## monoclinic HfO2, (N_O + Sn_Hf) complex, charge +2, at a 3-fold site of O, C1 symmetry, local vibrational mode: the only one, mainly a stretch of O-N
DFT (r2SCAN) results
remark: its lab check passed, but had no case like this
harmonic vibrational wavenumber: 973 1/cm
harmonic wavenumber after ¹⁴N → ¹⁵N isotopic substitution at the defect N atom: 955 1/cm
harmonic LVM frequency with one ¹⁶O located 1.40 Å from the defect N replaced by ¹⁸O: 949 1/cm

## a-InGaO (In:Ga = 1:2), Ga atom (bonded to 5 O; to 4 O without the defect; 2.54 Å from the defect) at interstitial H (charge +1; as a hydroxyl; nearest metals Ga at 2.2 Å, Ga at 2.4 Å, Ga at 2.5 Å, In at 2.9 Å and Ga at 3.3 Å)
HSE06 on r2SCAN geometries results
remark: such values missed their lab check; a learned potential made the glass
nuclear quadrupole coupling constant C_Q of ⁷¹Ga: -16.1 MHz

## monoclinic O2Zr, (Si_Zr + Va_O) complex, charge -1, spin 1/2, on the O site with 3 Zr at a mean 2.09 Å, about C1 symmetry, nucleus: Zr with 6 O at 2.03 to 2.20 Å, 3.45 Å from the atom with the most spin
r2SCAN on HSE06 geometries results
e²qQ/h (⁹¹Zr): -67.5 MHz
net unpaired spin inside the atomic Voronoi polyhedron: 0.033 electrons

## aluminum-doped wurtzite Zn0.67Mg0.33O (8.33% of the cation sites) with 4.17% compensating cation vacancies, σ = 0, Zn26Mg16Al4O48 SQS (one configuration), lowest path found for P reversal of 48 f.u., no constraint on the path
r2SCAN+rVV10 results
V/N_cation at the transition state: 23.03 Å³
c/a ratio at the saddle point: 1.571
calculated energy gap (at the transition state): 1.79 eV

## intermediate in the aqueous cleavage of the Si-Si bond of Si(SiH3)3-SiH3 (a cluster model of silicon) by F⁻ with NH4⁺, 3 further explicit waters, etchant at 1 mol/L, its parts already together, direct path with no adduct; at this point: with the bond broken and a new group on the center
B3LYP-D4/C-PCM results
Si–Si(leaving group) distance: 3.660 Å
new Si–F bond length: 1.701 Å
∠(new bond, bond to LG): 176 degrees

## gaseous Ni(OH)(dmap)⁺, cation of: (1-dimethylamino-2-propoxo)(hydroxo)nickel
ωB97M-V//ωB97X-D3(BJ) results
2S+1 (ground state): 2

## reaction Rh(EtCp)(chd)* + O* → Rh(EtCp)* + cyclo[CH(O)CHCH2CH2CHCH]* on Rh(211) precovered with 7.9 O per nm², 1.78 nm² cell, chd: 1,3-cyclohexadiene
r2SCAN+rVV10//rev-vdW-DF2 results
remark: the same calculation in rev-vdW-DF2 missed its lab check on clean surfaces' barriers; the layer rearranges into a higher form than its reference, and a lower one may exist; an adsorbate's ring lies on the surface, and has nearly left its metal; the barrier may be too high, as the path starts above the reactants' lowest state; the barrier may be too low, as DFT didn't follow the whole path; DFT didn't follow the whole path; the slab's lower magnetic state isn't used
ETS − EIS, with the reactants adsorbed separately as the initial state: 3.01 eV

## LiF [Fm-3m], in shear on (111) along [11-2], other stresses relaxed
DFT (r2SCAN) results
relative volume change at 1.4% shear strain: 0.0 %
relative volume change at 3.5% shear strain: 0.1 %
relative volume change at 7% shear strain: 0.6 %
relative volume change at 10.5% shear strain: 1.4 %
relative volume change at 14% shear strain: 2.4 %
relative volume change at 17.5% shear strain: 3.6 %

## AlN (wurtzite), Zn content 4.17% and Ge content 4.17% of cation sites, zero pressure, single Al44Zn2Ge2N48 SQS realization, uniform (no nucleation or domain walls) switching through the layered hexagonal structure
DFT (r2SCAN) results
remark: not checked against measurements
transition-state energy for polarization switching, relative to the initial polar state: 264.4 meV per formula unit
reaction energy of polarization switching, E_final − E_initial, without dopant rearrangement: 1.8 meV per formula unit
Ps = ΔP/2 along the c axis: 135.1 μC cm⁻²

## aqueous reaction of water with the TiO2 model cluster Ti(OH)F2-OTi(OH)3 that breaks the Ti–O bond, hydrolytic cleavage in neat water with 3 additional explicit waters
ωB97M-V/SMD//B3LYP-D4 results
remark: this method missed its lab check; the metal has fewer neighbors than in many solids, so may react far more easily than its film; the metal may hold too few waters; ωB97M-V's barriers on metals are below measured ones; forms with a further bridge, which can be much lower, were left out
Gibbs free energy barrier at 25 °C (largest rise from the reactants or any preceding minimum): 41.0 kJ/mol
log10 of the Eyring rate constant per bond (s⁻¹) in pure water at 25 °C: 5.6

## gas-phase ligand-exchange intermediate (reactants TiHF3 + AlH3, products TiH2F2 + AlH2F), total spin 0, having both the existing and the new bonds
ωB97X-D3(BJ) results
S_rel (298 K, 1 bar, separated reactants as zero): -142.3 J/(mol K)
d(Ti–Al) of the additional bond between the reactants: 2.84 Å
Ti-Al MBO (additional reactant–reactant bond): 0.24
total Hirshfeld charge of the reactant 1 fragment: -0.05 e

## formation of PtH(CH3O)(CH3)2(CO) from Pt(CH3)2(CO) and CH3OH by gas-phase oxidative addition
PW6B95-D3(BJ)//ωB97X-D3(BJ) results
remark: the same calculation in ωB97M-V missed its lab check on activation energies
298 K activation enthalpy for the singlet channel measured from the separated-reactant asymptote: 111.0 kJ/mol

## α-cristobalite SiO2(101) with 4.9 single silanols per nm², surface O atom (bonded to Si, and to Sb of the adsorbate; 0.4 Å below the adsorbate-free surface's top heavy atom) beside the adsorbed product of the step O-Sb(NMe2)2* + H2S → O-Sb(NMe2)(SH)* + HNMe2 (earlier: Sb(NMe2)3 binds at O-H and loses NMe2 as HNMe2), coverage 0.61 per nm²
r2SCAN+rVV10 results
remark: the product may have lower forms
interatomic distance between bonded O and Si atoms: 1.61 Å
surface–adsorbate O–Sb bond length: 1.97 Å

## adsorbate-free Ru(0001) surface, ordered monolayer of the phosphonic acid C6H2F5O3P (R-PO(OH)2 → RPO3H* + ½ H2, R = pentafluorophenyl), coverage 2.65 molecules nm⁻², 1 per surface cell
BEEF-vdW on rev-vdW-DF2 geometries results
remark: not checked against measurements
reaction energy per molecule relative to the uncoated surface and gas-phase molecules (negative = favorable): -1.74 eV
work function Φ of the uncoated substrate: 5.24 eV

## reaction Hf(cyclo[C(CH2)CHCHCHCH])(MeCp)* → Hf(MeCp)* + cyclo[C(CH2)CHCHCHCH]* on Si-terminated HfSi(210) (axes b < c < a)
harmonic transition-state theory on r2SCAN+rVV10//rev-vdW-DF2 results
remark: the same calculation in rev-vdW-DF2 missed its lab check on barriers
log10 of the backward rate constant in site⁻¹ s⁻¹ at 300 °C and unit coverages: 8.2

## beta-Si3N4 [P63/m], interstitial Au, charge +1, no free-carrier scattering, averaged over directions
PBEsol (partly with r2SCAN force constants) + T-matrix and Boltzmann transport results
remark: the same calculation in r2SCAN missed its lab check on dopants that give free carriers; the defect's scattering is probably a little low; this method makes the pure crystal's conductivity far too high
phonon thermal conductivity at room temperature and a defect density of 1 × 10¹⁷ cm⁻³: 162 W/m·K
phonon thermal conductivity at room temperature and a defect density of 1 × 10¹⁸ cm⁻³: 159 W/m·K
phonon contribution to the thermal conductivity at room temperature with 1 × 10¹⁹ defects per cm³: 142 W/m·K
phononic thermal conductivity at room temperature with 1 × 10²⁰ defects per cubic centimeter: 96.4 W/m·K
κph (T = 300 K, n_def = 1 × 10²¹ cm⁻³): 33.7 W/m·K

## monoclinic Ga2O3, (Li_Ga + Va_O) complex, charge 0, on the O site with 3 Ga at 1.84 to 1.94 Å and the Ga site with 4 O at 1.84 to 1.87 Å, atom: O with 2 Ga at 1.78 to 1.85 Å and 1 Li at 1.79 Å, 1.8 Å from the defect
HSE06 ΔSCF on r2SCAN geometries results
remark: such values missed their lab check
ΔEB(O 1s) relative to the same site in the perfect lattice: -1.33 eV
O 1s core-level binding energy shift relative to the average over O sites in the perfect crystal: -1.20 eV

## gaseous MoH4, name: molybdenum tetrahydride
binary-encounter-Bethe (BEB) theory on G0W0 levels//ωB97X-D3(BJ) results
remark: not checked against measurements
total EI cross section (10 eV): 0.0489 Å²
total EI cross section (12 eV): 0.335 Å²
total EI cross section (15 eV): 1.84 Å²
total EI cross section (20 eV): 3.92 Å²
total EI cross section (30 eV): 6.21 Å²
total EI cross section (50 eV): 7.58 Å²

## amorphous Zn2SiO4 with one added Co atom, q = +2, cell-to-cell mean
DD-PBE0 on r2SCAN geometries results
remark: not checked against measurements; a learned potential made the glass
overall barrier to travel 10 Å from the most stable position: 2.05 eV

## Ga_Si substitutional defect near the SiO2/GaN interface, polar-face model, 2.0 Å into amorphous SiO2 from interface 2 (N face, (000-1), of GaN), site bonded to 1 N + 3 O
hybrid DFT (HSE06) results
remark: one site in one model
net spin moment of the cell at charge -1: 0.00 μ_B
shortest bond distance from the Ga atom, to a neighbouring O, charge state -1: 1.797 Å
IAO charge of the Ga atom, charge state -1: 1.10 e

## zinc-blende Si0.5Ge0.5 [F-43m], Ag_Si center, an ordered alloy, charge +1, spin 1, about Cs symmetry, nucleus: Si with 4 Ge at 2.37 to 2.40 Å, 4.72 Å from the atom with the most spin, mean of 2 alike
r2SCAN on HSE06 geometries results
net unpaired spin inside the atomic Voronoi polyhedron: 0.034 electrons

## bixbyite Y2O3(111) fluorinated to 3.1 bridge-bonded F atoms nm⁻², surface Y atom (bonded to 5 O, and to O of the adsorbate; 1.4 Å below the adsorbate-free surface's top heavy atom; one of 3 alike) beside reacted HCOOH (split into CHO2 (on Y) and H (on O)), surface coverage 0.52 nm⁻²
PBEsol ΔSCF on r2SCAN+rVV10 geometries results
remark: its lab check passed, but had no case like this; other products may be lower; less sure for a transition metal in a compound
ΔEB(Y 3d5/2) relative to the substrate line: 0.54 eV

## dissociation of adsorbed MoOF4 into adsorbed MoOF3 and F on O-precovered Mo(110) (10.7 O atoms per nm²), A = 1.12 nm²
harmonic transition-state theory on r2SCAN+rVV10//rev-vdW-DF2 results
remark: the same calculation in rev-vdW-DF2 missed its lab check on clean surfaces' barriers; the layer rearranges into a higher form than its reference, and a lower one may exist; the layer has a lower arrangement that the search missed
log10 of the backward rate constant in site⁻¹ s⁻¹ at 300 °C and unit coverages: 1.1

## Pd2Si [P-62m], Cl trapped at a vacancy of Si, the lowest of the inequivalent Si sites, Cl next to 9 Pd
DFT (r2SCAN) results
remark: not checked against measurements
binding energy of interstitial chlorine to the vacancy excluding ZPE (positive for attraction): 2.38 eV
E_bind(Cl_i–vacancy) incl. ZPE (attraction positive): 2.37 eV